At the the Boltzmann equation for a metal (r2SCAN, scaled by Ziman's formula, with PBEsol's spin-orbit correction) level, tetragonal HfIrAl5 (P4/mmm) shows a ρph(77 K) from Ziman's formula (r2SCAN, with any SOC correction) of 2.49 μΩ cm.